First-principles data

crystal & space group & theory & result & experiment \\
\hline
Pd2Hg & I4/mmm & DFT (r2SCAN) & ρ 13.71 g/cm³; E_hull (compound itself excluded from the hull) 29 meV/atom; E_coh per atom 3.06 eV atom⁻¹; N(E_F) 0.35 per eV per atom & - \\
KTh2Se6 & I4/mmm & r2SCAN+rVV10 & ρ 6.69 g/cm³; E_hull (compound itself excluded from the hull) 161 meV/atom; E_coh per atom 4.85 eV atom⁻¹; N(E_F) 0.27 per eV per atom & - \\
Hf7Zn & Cmm2 & DFT (r2SCAN) & ρ 12.78 g/cm³; E_coh per atom 5.74 eV atom⁻¹; N(E_F) 0.758 per eV per atom & - \\
Ba2O(O2) & P4mm & DFT (r2SCAN) & ρ 5.54 g/cm³; E_hull (compound itself excluded from the hull) 15 meV/atom; E_coh per atom 4.86 eV atom⁻¹ & - \\
PdAl & P213 & DFT (r2SCAN) & ρ 7.70 g/cm³; E_coh per atom 4.77 eV atom⁻¹; N(E_F) 0.255 per eV per atom & PdAl (rhombohedral, R-3): density = 7.75 g/cm³ (298 K, X-ray density, X-ray diffraction) \\
SrLaAl4 & R-3m & DFT (PBEsol) & ρ 4.15 g/cm³; N(E_F) 0.48 per eV per atom & - \\
NaAs3O4Cl2 & P1 & r2SCAN+rVV10 & ρ 3.82 g/cm³; E_hull (compound itself excluded from the hull) 45 meV/atom; E_coh per atom 3.81 eV atom⁻¹ & - \\
Nd4Cu3Sb4As4 & P-42m & DFT (r2SCAN) & ρ 7.41 g/cm³; E_hull (compound itself excluded from the hull) 52 meV/atom; N(E_F) 0.30 per eV per atom & - \\
Li3BiTe3 & R-3 & r2SCAN+rVV10 & ρ 5.07 g/cm³; E_hull (compound itself excluded from the hull) 69 meV/atom; E_coh per atom 2.92 eV atom⁻¹ & - \\
LiBaGe2 & Pnma & DFT (r2SCAN) & ρ 4.71 g/cm³; E_hull (compound itself excluded from the hull) 24 meV/atom; E_coh per atom 3.44 eV atom⁻¹; N(E_F) 0.50 per eV per atom & - \\
Sn2S3 & R-3 & r2SCAN+rVV10 & ρ 4.43 g/cm³; E_coh per atom 3.65 eV atom⁻¹ & Sn2S3 (ottemannite, Pnma): density = 4.806 g/cm³ (calculated from X-ray cell) \\
PdF4 & Fdd2 & DFT (r2SCAN) & ρ 4.84 g/cm³; E_hull (compound itself excluded from the hull) -104 meV/atom; E_coh per atom 2.89 eV atom⁻¹ & - \\